DFT results

We ran PBE+U on La<sub>4</sub>Ni<sub>3</sub>O<sub>10</sub> (I4/mmm) and found that its energy of formation is -2.72 eV per atom.
When CrMn<sub>4</sub>O<sub>7</sub>Sr (Cmc2<sub>1</sub>) is calculated with PBE+U, the lattice constant a is 6.071 Å, the lattice constant b is 10.98 Å and the lattice constant c is 10.49 Å.
We ran PBE on Hf<sub>4</sub>SiZn (I422) and found that its volume is 19.2 Å³ per atom.
We ran r2SCAN on Co<sub>4</sub>GeSi<sub>3</sub> (P2<sub>1</sub>) (external pressure of 5 GPa) and found that its volume is 10.7 Å³ per atom.